Simulation summary

| compound | symmetry | method | average interband dielectric loss factor ε″ over the 800–2500 nm band |
|---|---|---|---|
| tetragonal ZrBi₂ | I4/mcm | r2SCAN+rVV10 | 34 |